Computed values

VNbY2O8 [I-4m2, no. 119] was studied in HSE06, where its energy of mixing from YVO4 and YNbO4 in the I41/amd structure equals 0.535 meV/atom.